r²SCAN run on Y2MoMnSi2C (Cm) finished: single-crystal elastic constant C46 = 3.5 GPa